Crystal & System & Method & Remark & Stable charge with the Fermi level at the VBM of Si [e] & Stable charge with the Fermi level at the CBM of Si [e] \\
\hline
nitrogen vacancy near the interface of silicon (001) with Si3N4 & distance from interface 1 into the amorphous Si3N4: 3.7 Å & HSE06 & one site in one model; shallow levels aren't counted & 1 & -1 \\
La_Si near the Si4O5N2/Si(001) interface & 1.5 Å from interface 2 in a-Si4O5N2, coordinated by 1 N and 3 O & HISS & one site in one model; shallow levels aren't counted & 0.00 & -1 \\
near-interface O vacancy complexed with 2 H atoms at HfO2/Si(001) & in amorphous HfO2, 2.7 Å from interface 1, where the upper (001) face of Si meets HfO2 & HISS & one site in one model; shallow levels aren't counted; the passivant doesn't stay bonded at the defect & 4 & 0.00 \\
Si vacancy near the SiO2/Si(001) interface (model 3) & 4.9 Å from interface 1 into the Si, bonded to 4 Si atoms & HISS & one site in one model; shallow levels aren't counted; a nearby site is lower; a lower state of another sort isn't counted; a broken-symmetry spin state & 1 & -2 \\
interstitial H near the Si(001)/HfSiO4 interface & 0.1 Å into the Si from interface 2, the lower (001) face of Si against HfSiO4, bonded to 1 O at charge +1, bonded to 1 Si at charge -1 & HISS & one site in one model; shallow levels aren't counted; its rebonding leaves an atom further out short of a bond & 1 & -1 \\
a Si vacancy near the interface of Si2N2O on Si(001) & 0.9 Å into the Si from interface 2, at a site bonded to 1 N + 1 O + 2 Si & HISS & one site in one model; shallow levels aren't counted; the carrier is trapped on other atoms nearby; a broken-symmetry spin state & 1 & -1 \\